Computed values

WSe2, recoiling W atom, 2H polytype, bonded to 6 Se, 150-atom cell at 0 K, at r2SCAN+rVV10's lattice, kicked along [-1 0.5 0.5 0.29], 24° from pointing at a bonded neighbour, on a line that passes 1.0 Å from the Se atom 2.3 Å ahead by r2SCAN molecular dynamics => greatest distance of the primary recoil atom from its original site for an initial kinetic energy of 29.7 eV 3.90 Å, greatest distance of the primary recoil atom from its original site for an initial kinetic energy of 32.6 eV 4.07 Å, greatest distance of the primary recoil atom from its original site for an initial kinetic energy of 35.7 eV 6.02 Å
silicon(IV) oxide, Si primary knock-on atom (PKA), α-quartz type, PKA coordinated by 4 O, 180-atom supercell, 0 K, recoil direction [0.27 -1 0.73 -0.64], 49° from the direction to a bonded neighbor, impact parameter 1.2 Å with the O atom 3.3 Å ahead by r2SCAN molecular dynamics => greatest distance of the primary recoil atom from its original site for an initial kinetic energy of 32.6 eV 3.51 Å, greatest distance of the primary recoil atom from its original site for an initial kinetic energy of 35.7 eV 3.76 Å, greatest distance of the primary recoil atom from its original site for an initial kinetic energy of 42.8 eV 5.39 Å, greatest distance of the primary recoil atom from its original site for an initial kinetic energy of 51.4 eV 6.58 Å, greatest distance of the primary recoil atom from its original site for an initial kinetic energy of 56.3 eV 7.17 Å, greatest distance of the primary recoil atom from its original site for an initial kinetic energy of 61.6 eV 8.32 Å
indium gallium zinc oxide, O primary knock-on atom (PKA), layered structure with Ga/Zn ordering, lattice parameters b < a < c, bonded to 2 Ga and 2 Zn, 182-atom cell, 0 K, knock-on direction [-0.03 -1 -0.16], 44° away from the nearest bond direction, path passing 0.7 Å from the Ga atom 3.9 Å ahead by r2SCAN molecular dynamics => greatest distance of the primary recoil atom from its original site for an initial kinetic energy of 11.9 eV 2.15 Å, greatest distance of the primary recoil atom from its original site for an initial kinetic energy of 14.3 eV 2.62 Å